Task: estimate the DFT (r2SCAN) result for NiIr2Pd in R-3m.
Answer: ρλ figure of merit along the worst transport axis 5.82 ×10⁻¹⁶ Ω m² and spin polarization P of the electric current 3 %

Q: What does DFT (r2SCAN) give for Bi3TiO7 in C2221?
A: The density of states at the Fermi energy is 0.38 per eV per atom.

Q: What does DFT (r2SCAN) give for the V-Mo compound V2Mo5 in C2/m?
A: The unscreened plasma frequency is 6.95 eV, the root mean square (RMS) electron velocity on the Fermi surface is 7.29 ×10⁵ m/s, the resistivity–mean free path product (ρλ) is 7.88 ×10⁻¹⁶ Ω m², the lowest free-carrier plasma energy is 6.66 eV, the largest intraband plasma frequency is 7.25 eV and the ρλ product along the best axis is 7.45 ×10⁻¹⁶ Ω m².

Q: What does r2SCAN+rVV10 give for the thallium strontium zinc bromide TlSrZnBr5 in C2/c?
A: The electron occupation of the 6s subshell per thallium atom is 2.0, the centroid of the occupied Tl 6s PDOS (E_VBM = 0) is -3.03 eV, the electron occupation of the 6p subshell per thallium atom is 0.8, the electron occupation of the 3d subshell per zinc atom is 10, the centroid of the occupied Zn 3d PDOS (E_VBM = 0) is -5.45 eV and the electron occupation of the 4p subshell per bromine atom is 5.6.

Task: estimate the DFT (r2SCAN) result for the yttrium zinc silicide Y3Zn4Si2 in C2/m.
Answer: electron occupation of the 4d subshell per yttrium atom 2.5, centre of gravity of the occupied Y 4d states with respect to the Fermi energy -2.18 eV, electron occupation of the 3d subshell per zinc atom 9.9, centre of gravity of the occupied Zn 3d states with respect to the Fermi energy -7.49 eV, electron occupation of the 3p subshell per silicon atom 3.6 and centre of gravity of the occupied Si 3p states with respect to the Fermi energy -2.66 eV

Task: estimate the r2SCAN+rVV10 result for the barium rhodium bismuth antimonide BaRhBiSb in Cmcm.
Answer: unscreened plasma frequency 3.66 eV, root mean square (RMS) electron velocity on the Fermi surface 6.53 ×10⁵ m/s, resistivity–mean free path product (ρλ) 24.7 ×10⁻¹⁶ Ω m², lowest free-carrier plasma energy 2.70 eV, largest intraband plasma frequency 4.49 eV and ρλ product along the best axis 17.4 ×10⁻¹⁶ Ω m²

Task: estimate the r2SCAN shifted to the HSE06 gap + spin-orbit coupling result for CsLiTeBr6 in P312.
Answer: direct optical absorption onset E_onset at 1 μm⁻¹ 2.99 eV, theoretical absorption onset relative to the band gap 0.04 eV, direct optical absorption onset E_onset at 10 μm⁻¹ 3.01 eV, α at 589 nm (direct transitions only) 0.00 per μm and ideal solar conversion efficiency of a 0.5 micron thick PV cell without phonon-assisted absorption 4.7 %

Task: estimate the r2SCAN+rVV10 result for SrPuH2Cl8 in C2/m.
Answer: avg. Bader charge (Sr) 1.64 e, avg. Bader charge (Pu) 2.26 e, avg. Bader charge (H) 0.40 e and avg. Bader charge (Cl) -0.59 e